DFT results

## InTi$_3$ (space group I4/mmm)
r²SCAN results
ρλ figure of merit for basal-plane transport: 11.57 10⁻¹⁶ Ω m²

## Al$_7$AuCa$_2$ (space group P$\bar{4}$m2)
r²SCAN results
300 K lattice-scattering resistivity in the basal plane: 10.18 μΩ cm
phonon-limited resistivity along the c axis at 300 K: 77.50 μΩ cm
λ: 0.206
electronic mean free path ℓ at 300 K: 17.34 nm

## InIrZrMg (space group F$\bar{4}$3m)
HSE06 results
elastic constant C$_{44}$: 102.0 GPa
VRH Poisson's ratio: 0.321

## GaTa$_8$ (space group I4/mmm)
PET-OMat-S (machine-learned potential) results
lowest optical-branch frequency at the BZ center (negative for an imaginary mode): 59.86 cm-1

## ZnFr$_4$As$_2$ (space group R$\bar{3}$m), constrained to the Fr$_4$ZnP$_2$ lattice
HSE06 results
theoretical lowest direct band-gap energy E$_{dir}$: 1.247 eV

## VB3 (space group R-3m)
r²SCAN results
300 K lattice-scattering resistivity in the basal plane: 35.95 μΩ cm
phonon-limited resistivity along the c axis at 300 K: 36.40 μΩ cm
λ: 0.570
electronic mean free path ℓ at 300 K: 4.736 nm

## Zr2AuAg (space group I4/mmm)
PET-OMat-S (machine-learned potential) results
remark: without LO-TO splitting
highest-frequency Γ mode without LO–TO splitting: 192 cm-1

## Ru2CoAl4 (space group R-3m), -2% uniaxial strain along [11-20]
PET-OMat-S (machine-learned potential) results
remark: without LO-TO splitting
highest-frequency Γ mode without LO–TO splitting: 355 cm-1

## GaCoMn$_2$ (space group F$\bar{4}$3m)
PBEsol results
remark: doubtful; without LO-TO splitting
highest-frequency Γ mode without LO–TO splitting: 289 cm-1

## Ge$_3$S$_2$Se$_3$Te (space group P3m1)
r2SCAN+rVV10 results
V/N: 22.5 Å³ per atom

## CsCl-type CsH
LDA results
remark: without LO-TO splitting
highest-frequency Γ mode without LO–TO splitting: 417 cm-1

## AlB$_3$N$_4$ (space group P$\bar{4}$m2), +3% [110] uniaxial strain
PET-OMat-S (machine-learned potential) results
V/N: 7.1 Å³ per atom

## Sr2TaNbO7 (space group Cm), -3% biaxial strain in the (001) plane
r²SCAN results
distance from Sr to its farthest first-shell neighbor: 2.552 angstrom
strain component in the direction normal to (001): 4.206 %

## Ba2CuAgCd2S5 (space group Cm), +0.75% biaxial strain in the (001) plane
r²SCAN results
remark: without LO-TO splitting
highest-frequency Γ mode without LO–TO splitting: 303 cm-1

## perovskite MgGeO$_3$
PBEsol results
remark: doubtful
hole effective mass (harmonic mean over directions): 1.526 m₀

## 3R-MoS$_2$ (space group R3m)
B1WC results
theoretical lowest direct band-gap energy E$_{dir}$: 2.474 eV